First-principles data

TmMg16Al12 (I-43m) by phonons alone in r²SCAN, at 300 K => electron λ_mfp (300 K, r2SCAN, any SOC correction applied) 9.9 nm, resistivity due to electron-phonon scattering at 300 K 23.83 micro-ohm cm
monoclinic LaCdAl (C2/m, #12) by phonons alone in r²SCAN, at 300 K => electron λ_mfp (300 K, r2SCAN, any SOC correction applied) 6.3 nm, phonon-limited electrical resistivity at 300 K (r2SCAN, including any spin-orbit correction) 59.14 micro-ohm cm